First-principles data

[DFT-PBEsol] Al2 As2 K1 O1 Rb1 in P-1: alloy formation enthalpy from the C2/m parent compounds Rb2Al2As2O and K2Al2As2O = 2.233 meV per atom
[DFT-HSE06] Ba1 Mg1 O2(001) in Pnma, 12.0 Å film: calculated minimum direct band gap = 4.314 eV
[DFT-r2SCAN] GaAl5As4Sb2 in P2: lattice constant a = 5.847 Å, b-axis lattice constant = 5.848 Å, unit-cell parameter c = 9.214 Å
[DFT-PBEsol] Cd1 Te2 Zn1(110) in Pmc2_1, 11.5 Å film: surface formation energy = 0.25 J/m2
[SevenNet-l3i5 (machine-learned potential)] Ca1 N4 Sr1 Ti2 in P4mm, neutral vacancy on the titanium sublattice (site 1 of 2), 32-atom cell, from the pure elements: defect formation enthalpy ΔHf = 9.80 eV
[DFT-PBEsol] aluminum telluride(010) in Cc, 19.0 Å film: surface formation energy = 0.35 J/m2
[DFT-HSE06] Ga3 Pt1 Y3 in P-1, neutral vacancy on the gallium sublattice (next to 1 Ga and 1 Pt), 28-atom cell: electronic DOS in a window of about ±0.4 eV centered on the Fermi energy = 0.507 states/eV per atom
[DFT-r2SCAN] Al1 Mn1 Nb6 in Pm-3, neutral aluminum-on-niobium antisite, 32-atom cell: electronic DOS in a window of about ±0.4 eV centered on the Fermi energy = 0.780 states/eV per atom, spin polarisation of the electronic states near the Fermi level = 1.76 %, total spin moment ms of the cell = 3.869 μ_B
[BEEF-vdW] hafnium oxide in Pca2_1, substitutional yttrium on the hafnium site, 6.25% Y: total spin moment ms of the cell = 0.924 μ_B, max. atomic spin moment ms = 0.074 μ_B
[r2SCAN+SOC] C3 Hf3 N2 Zr2 in P1: electronic DOS in a window of about ±0.4 eV centered on the Fermi energy = 0.210 states/eV per atom
[HISS] Ga1 In1 S1 Te1 in R3m, 2D sheet, 1 layer (remark: doubtful): ionization energy = 6.77 eV
[DFT-r2SCAN] KIrF6 in R-3m, (11-20) surface, 7.6 Å film: ionization energy = 7.42 eV
[HSE12s] Ni5 Si1, slab cut parallel to the (010) plane, about 11 Å thick, with Cu for the outermost Ni: electronic DOS in a window of about ±0.2 eV centered on the Fermi energy = 0.468 states/eV per atom
[DFT-r2SCAN] F2 O6 P2 Ti1 in P-3m1, 2D sheet, 3 layers: calculated energy band gap = 2.89 eV
[r2SCAN+rVV10] P3 Sr2 Zn2 in P-1, substitutional arsenic on the phosphorus site (4-fold site), 1 in 12 (remark: doubtful: it includes the strain energy of another functional's geometry): substitution energy E_sub = 0.08 eV
[DFT-r2SCAN] F1 La1 O3 Se1(010) in P2_1/m, 3.7 Å film: electron affinity (EA) = 2.16 eV